## [NbOCl$_{2}$(OH)$_{2}$(H$_{2}$O)]− in water, distorted coordination octahedron, total spin 0
B3LYP-D4/C-PCM with no outer waters results
r(Nb–Cl): 2.490 Å
Nb–O(oxido) bond length: 1.734 Å
Nb–OH distance: 1.962 Å
Nb–OH2 bond length: 2.519 Å